Simulation summary

## CaMg5Sc4 (space group P4/mmm), Lu substitutional on Sc (next to 8 Mg and 6 Sc), site fraction 1/16
OFR2 results
D(E) averaged from about 0.4 eV below to about 0.4 eV above EF: 1.001 states/eV per atom

## Y2PdAuAl4 (space group Amm2), neutral antisite Y on the Al sublattice (5-fold site), simulation box of 32 atoms
r2SCAN results
D(E) averaged from about 0.4 eV below to about 0.4 eV above EF: 0.332 states/eV per atom

## Ba2MgGa4Al3 (space group P-4m2), neutral Mg-on-Ba antisite, 30-atom cell
SOGGA results
D(E) averaged from about 0.4 eV below to about 0.4 eV above EF: 0.343 states/eV per atom

## TaSi7C8 (space group R3m), N substitutional on C (site 7 of 8), dopant: N, 3.12%
r²SCAN+SOC results
D(E) averaged from about 0.4 eV below to about 0.4 eV above EF: 0.105 states/eV per atom

## D022 NbPd3 (space group I4/mmm), Li substitutional on Pd (site 1 of 2), dopant: Li, 3.7%
r²SCAN+SOC results
D(E) averaged from about 0.4 eV below to about 0.4 eV above EF: 0.486 states/eV per atom

## CuInSn (space group R-3m), neutral H interstitial defect, simulation box of 24 atoms
LDA results
D(E) averaged from about 0.4 eV below to about 0.4 eV above EF: 0.344 states/eV per atom

## TiTaNbRu3 (space group P4mm), Zr substitutional on Ta, site fraction 1/4
r2SCAN results
D(E) averaged from about 0.4 eV below to about 0.4 eV above EF: 0.732 states/eV per atom

## Ti3MoNi2 (space group P4/mmm), neutral antisite Ti on the Ni sublattice, simulation box of 24 atoms
BLYP results
D(E) averaged from about 0.4 eV below to about 0.4 eV above EF: 1.154 states/eV per atom

## YZn2Al2 (space group I4/mmm)
HSEsol results
D(E) averaged from about 0.4 eV below to about 0.4 eV above EF: 0.221 states/eV per atom

## SrCuGa2Al (space group I-4m2)
r2SCAN results
D(E) averaged from about 0.4 eV below to about 0.4 eV above EF: 0.346 states/eV per atom

## PuOI (space group P4/nmm)
PBEsol results
remark: doubtful
D(E) averaged from about 0.4 eV below to about 0.4 eV above EF: 1.741 states/eV per atom
spin polarization near EF: 100 %

## ZrTi5C6 (space group C2/m), B substitutional on C (site 1 of 2), site fraction 1/18
HSE06 results
D(E) averaged from about 0.4 eV below to about 0.4 eV above EF: 0.128 states/eV per atom

## CaAuZn2Ge (space group I4mm), neutral Zn vacancy, simulation box of 25 atoms
MGGAC results
D(E) averaged from about 0.4 eV below to about 0.4 eV above EF: 0.343 states/eV per atom

## Mg2AuAg (space group P4/mmm), Ca substitutional on Mg, site fraction 1/16
BLYP results
D(E) averaged from about 0.4 eV below to about 0.4 eV above EF: 0.292 states/eV per atom

## BaPt2Zn2 (space group I4/mmm), La substitutional on Ba, site fraction 1/5
PBEsol results
D(E) averaged from about 0.4 eV below to about 0.4 eV above EF: 0.402 states/eV per atom

## VWRhPt (space group Pmmm)
HISS results
D(E) averaged from about 0.4 eV below to about 0.4 eV above EF: 0.358 states/eV per atom

## Sc2TiRh5B2 (space group P4/mbm), C substitutional on B, site fraction 1/8
PBEsol results
D(E) averaged from about 0.4 eV below to about 0.4 eV above EF: 0.334 states/eV per atom

## Ti2NbIn (space group Fm-3m), Pb substitutional on In, site fraction 1/8
HSE06 results
D(E) averaged from about 0.4 eV below to about 0.4 eV above EF: 0.698 states/eV per atom

## Mo3ReS4Se4 (space group Imm2)
LDA results
D(E) averaged from about 0.4 eV below to about 0.4 eV above EF: 0.241 states/eV per atom

## Hf2Ge (space group I4/mcm), Ta substitutional on Hf, site fraction 1/16
HSE06 results
D(E) averaged from about 0.4 eV below to about 0.4 eV above EF: 0.285 states/eV per atom

## Pt2Fe3Si2 (space group C2/m)
PBEsol results
D(E) averaged from about 0.4 eV below to about 0.4 eV above EF: 0.797 states/eV per atom
spin polarization near EF: -38.19 %
shear modulus (VRH average): 67.96 GPa
isotropic Young's modulus in the Voigt–Reuss–Hill (VRH) scheme: 183.7 GPa
highest zone-center phonon frequency of the computed cell: 367.4 cm-1
highest spin magnetic moment among all atomic sites: 2.148 μB

## Sc3CoIn3Ge2 (space group P31m), Al substitutional on Ge, site fraction 1/6
PBEsol results
D(E) averaged from about 0.4 eV below to about 0.4 eV above EF: 0.423 states/eV per atom

## HfTiAsP (space group P-6m2)
r2SCAN results
D(E) averaged from about 0.4 eV below to about 0.4 eV above EF: 0.339 states/eV per atom

## LiPd2 (space group Fd-3m), Au substitutional on Li, site fraction 1/8
PBEsol results
D(E) averaged from about 0.4 eV below to about 0.4 eV above EF: 0.474 states/eV per atom